Rb2LaSmO4 (P2/m) | r2SCAN | E(VB) − E(VB−1) 0.07 eV
InHoBa2Se5 (Cmc2_1) | r²SCAN+rVV10 | E(VB) − E(VB−1) 0.01 eV
Rb3KCe2Se6 (C2/m) | r²SCAN+rVV10 | E(VB) − E(VB−1) 0.06 eV
ZrSc3K3Se8 (R-3m) | r²SCAN+rVV10 | E(VB) − E(VB−1) 0.00 eV
antiperovskite Mg3AsN | r2SCAN | E(VB) − E(VB−1) 0.00 eV
SrCa3Hf4O12 (Pm) | r2SCAN | E(VB) − E(VB−1) 0.00 eV
MgPoO3 (Pnma) | r2SCAN | E(VB) − E(VB−1) 0.00 eV
K5Cs2O2Cl3 (I4/mmm) | r²SCAN+rVV10 | E(VB) − E(VB−1) 0.00 eV
C20H14CdN16S2 (P-1) | r²SCAN+rVV10 | E(VB) − E(VB−1) 0.00 eV
Au3FrS2 (P-3m1) | r²SCAN+rVV10 | E(VB) − E(VB−1) 0.00 eV
KNaIn2Br4 (P2/m) | r²SCAN+rVV10 | E(VB) − E(VB−1) 0.45 eV
CdK2GeTe4 (I-42m) | r²SCAN+rVV10 | E(VB) − E(VB−1) 0.00 eV